We ran AM05 on AuAg$_{4}$Zn$_{4}$ (No. 139) (remark: doubtful: it includes the strain energy of another functional's geometry) and found that its heat of formation is -0.08 eV/atom.
When Be3N2 (P63/mmc) is calculated with SCAN+rVV10 (remark: doubtful: it includes the strain energy of another functional's geometry), the heat of formation is -1.29 eV/atom. In experiments on it, the formation enthalpy is -136.5 kcal/mol (β, hexagonal, 298 K).
When Sc2Ge2Se5 (Cm) is calculated with r²SCAN, the heat of formation is -1.12 eV/atom.
We ran r²SCAN on Hf$_{4}$V$_{3}$Fe$_{3}$W$_{2}$ (No. 166) and found that its heat of formation is -0.09 eV/atom.